Formula  Space group  measured  Functional  Remark  Formation energy [eV/atom]
PbSn$_{4}$Te$_{5}$  R$\bar{3}$m, #166  -  DFT (r2SCAN)  -  -0.31
ordered Cd$_{0.8}$Hg$_{0.2}$S  I$\bar{4}$m2, #119  -  DFT (r2SCAN)  -  -0.70
GaB$_{3}$P$_{2}$Sb$_{2}$  Cmm2, #35  -  DFT (PBEsol)  -  0.19
La2ZnTiO6  R-3  -  DFT (r2SCAN)  -  -3.26
Hf$_{2}$Nb$_{2}$C$_{3}$N  Pmmm, #47  -  DFT (r2SCAN)  -  -1.10
Cs2Ge2TeSeS4  P1  -  WC  doubtful: it includes the strain energy of another functional's geometry  -0.60
Tl$_{7}$Sn$_{3}$  C2/m, #12  -  DFT (r2SCAN)  -  0.07
MgGa2  Fd-3m  MgGa2 (phase not stated): formation enthalpy -27.72 kJ/mol, or -0.09575 eV/atom (derived from measured fusion and liquid mixing enthalpies, fusion and mixing calorimetry)  DFT (r2SCAN)  -  -0.04
MgZnY$_{4}$Sc$_{2}$N$_{2}$  I4/mmm, #139  -  SevenNet-l3i5 (machine-learned potential)  -  -0.87
TiMoS$_{3}$Se  P3m1, #156  -  r2SCAN+rVV10  doubtful: it includes the strain energy of another functional's geometry  -1.15
TiCoS$_{2}$  P$\bar{3}$1m, #162  -  WC  doubtful: it includes the strain energy of another functional's geometry  -0.87
Ga$_{2}$SiS  I$\bar{4}$2d, #122  -  MACE-MPA-0 (machine-learned potential)  -  -0.25
Sn$_{2}$AsS  R$\bar{3}$m, #166  -  SCAN+rVV10  -  -0.16
TaNiSi  P$\bar{6}$2m, #189  -  mBEEF  -  -0.55
Ba3SrO8  Imm2  -  DFT (PBEsol)  -  -1.92
Sr$_{3}$ZnO$_{4}$  Cmmm, #65  -  MACE-MPA-0 (machine-learned potential)  -  -2.38